Simulation summary

a Ga dangling bond (backed by three N) near the interface of HfO2 on GaN(0001), 0.7 Å into the GaN from interface 1, the Ga face, (0001), of GaN against HfO2, total charge 0, reaction: Ga• + H2 → Ga-H + H by r2SCAN+rVV10 (remark: one path at one site in one model; not checked against measurements) => asymptotic reaction energy (separated reactants to separated products) 1.09 eV
clean (110) surface of molybdenum, band of the symmetric Mo-O stretch of OH bonded to three Mo (one mode per cell) at the reacting site after the step H2O → OH* + H* (H2O dissociates at a bond to H), 1.1 nm² cell by r2SCAN+rVV10 (remark: the product may have lower forms) => average length of the stretching bonds 2.179 Å, Cartesian force constant of the bonded pair projected onto the bond axis 6.2 eV/Å²
the gas-phase oxidative addition Ru(cod)(CO)2 + SiH2Cl2 → RuH(SiHCl2)(cod)(CO)2, cod: 1,5-cyclooctadiene by ωB97X-D3(BJ) => Hirshfeld partial charge on the Ru atom of the first reactant 0.24 e, R_Si–H (reacting bond in reactant 2) 1.47 Å, Mayer bond order of the second reactant's reacting silicon–hydrogen bond 0.94, q_Hirshfeld(Si) in reactant 2 0.35 e
α-Al2O3, Hf_Al–Ca_Al center, charge +2, spin 1, about C1 symmetry, nucleus: Ca with 6 O at 2.06 to 2.38 Å, part of the defect, 4.13 Å from the atom with the most spin by r2SCAN on HSE06 geometries (remark: the isotropic part lacks core polarization) => isotropic hyperfine coupling constant a_iso of ⁴³Ca -11.6 MHz, anisotropic ⁴³Ca hyperfine constant b (A∥ = a + 2b) -1.72 MHz
monoclinic ZrO2 (P2_1/c), O_i–Ta_Zr center, charge 0, spin 1/2, about C1 symmetry, nucleus: Zr with 8 O at 2.05 to 2.39 Å, 2.19 Å from the atom with the most spin by PBEsol on HSE06 geometries (remark: this charge is never the stable one) => quadrupole interaction constant eQV_zz/h for zirconium-91 20.8 MHz, site spin magnetisation (Voronoi-cell integration) -0.011 electrons
the gas-phase protolysis Ir(CH2CHCHCH2)Cp + CH3OH → Ir(CH2CHCHCH2)(CH3O) + CpH by PBE0-D3(BJ)//ωB97X-D3(BJ) (remark: the same calculation in ωB97M-V missed its lab check on activation energies; the saddle lies below the separated products) => ΔH‡(298 K) relative to separated reactants on the singlet surface 131.1 kJ/mol
Cr-doped wurtzite GaN with Cr on 4.17% of cation sites, stress-free, one quasi-random Ga46Cr2N48 cell by r2SCAN+rVV10 => effective coordination number (ECN) of Ga 4.0, mean interatomic distance from Ga to its bonded neighbors 1.944 Å, effective coordination number (ECN) of Cr 4.0, mean interatomic distance from Cr to its bonded neighbors 1.966 Å, effective coordination number (ECN) of N 4.0, mean interatomic distance from N to its bonded neighbors 1.945 Å
ordered In0.5Al0.5P (P-4m2), point defect Sr_Al, in the growth that favours it most, with chemical potentials relative to the elements of -2.39 eV for Sr and -1.25 eV for Al by r2SCAN with HSE06 band edges (remark: not converged with the cell's size; the defect may not keep this charge in a larger cell; not checked against measurements) => energy of formation for net charge +1 with the electron chemical potential at the VBM 3.14 eV
amorphous InGaZnO4 (cooled at 270 K/ps), Zn atom (neighbours O at 2.00, 2.01 and 2.02 Å; H at 1.68 Å; nearest metal Zn at 3.05 Å; 1.68 Å from the defect) at two interstitial H from a split H2 (charge 0; as one H on metal and a hydroxyl; the metals nearest to either H are Zn at 1.7 Å, In at 2.1 Å, Zn at 2.5 Å, Zn at 2.5 Å and In at 2.7 Å) by r2SCAN ΔSCF (remark: not checked against measurements; a learned potential made the glass) => Zn 2p core-level binding energy shift relative to the Zn average in the defect-free film 0.09 eV
amorphous In-Ga-Zn-O (In:Ga:Zn = 1:3:6), Zn atom (bonded to 4 O; 3.97 Å from the defect) at interstitial H (charge +1; as a hydroxyl; nearest metals Zn at 2.5 Å, Zn at 2.5 Å, Zn at 2.6 Å, Ga at 3.1 Å and In at 3.6 Å) by LAK on r2SCAN geometries (remark: such values missed their lab check; a learned potential made the glass; includes a lasting rearrangement of the glass) => ⁶⁷Zn quadrupolar coupling constant C_Q 25.1 MHz
(110) face of bare tantalum, ordered monolayer of the phosphonic acid C18H39O3P (R-PO(OH)2 → RPO3* + H2, R = octadecyl) by BEEF-vdW on rev-vdW-DF2 geometries (remark: not checked against measurements; a small difference, which magnifies errors) => differential reaction energy per molecule from 3.72 to 4.35 molecules/nm² (negative = favorable) -4.8 eV, differential reaction energy per molecule from 4.35 to 5.21 molecules/nm² (negative = favorable) -1.0 eV
GaF3(01-12) at its fivefold site, reaction Ga* + 3 F* + 3 H2(g) → Ga vacancy + GaH3(g) + 3 HF(g) at a top Ga atom (originally bonded to 5 F), 2.01 nm² cell by HSE06-D3(BJ)//r2SCAN+rVV10 (remark: r2SCAN+rVV10 missed its lab check on which materials etch) => overall reaction energy, normalized per atom removed 5.75 eV